DFT results

compound, space group, functional, remark, result
hexagonal Mg2Sc2O5, "P6_3/mmc, #194", MACE-MPA-0 (machine-learned potential), -, cell volume per atom 12.5 Å³ per atom
triclinic C30H36Br2N2O4, "P-1, #2", HISS, doubtful, electron effective mass m* 4.72 m₀